We ran optB88-vdW//r2SCAN+rVV10 on the reaction O-H* + Ru(dmbd)(CO)3 → O-Ru(CO)3(dmbd·H)* (Ru(dmbd)(CO)3 = tricarbonyl(2,3-dimethylbutadiene)ruthenium) at a full inhibitor layer of trimethoxy(propyl)silane (bound by Si(nPr)(OMe)3 + H* → SiC5H13O2* + CH4O; 2.8 per nm²) on amorphous SiO2 with 4.1 OH per 100 Å² of surface (1.45 nm² supercell) (remark: not checked against measurements; from a constrained structure, not a true saddle; one patch of a glass that a learned potential made; the slab has a lower form) and found that its E_TS relative to the separated reactants is 4.72 eV and its activation energy E_a referenced to the adsorbed state is 5.50 eV.

When nitrogen atom adsorbed on the clean (110) facet of NiAl (surface coverage 1.08 /nm²) is calculated with RPBE (remark: the same calculation in r2SCAN+rVV10 missed its lab check; a bond of the surface opens), the adsorption energy (negative if bound) is -4.98 eV and the adsorption energy referenced to half a gas-phase N2 molecule is 0.09 eV.

When the reaction P-O + H2 → P-H + H-O of one molecule with one P-O bond in B- and P-doped silica glass with B:P:Si = 3:2:14 (simulated as Si28B6P4O75) (at one 1.57 Å bond picked for a low product, with the attacked P bonded to 4 O, and the leaving O to 1 P and 1 Si at an angle of 163° to the bond, with the molecule beside it, before it reacts) is calculated with r2SCAN+rVV10 (remark: the glass is a bond-switching model), the distance between the attacked P and the leaving O is 1.57 angstrom, the P(attacked)–H(attacking, from the molecule) distance is 3.32 angstrom, the distance of the transferred hydrogen from the incoming molecule's attacking hydrogen is 0.75 angstrom and the distance d(O–H) between the leaving and transferred atoms is 3.17 angstrom.

When the surface reaction SiI3N(CH3)2_ads → N(CH3)2_ads + SiI3_ads on NbSi2(10-12), Si termination is calculated with r2SCAN+rVV10//rev-vdW-DF2 (remark: not checked against measurements), the surface reaction energy ΔE, each adsorbate in its own cell is -1.29 eV.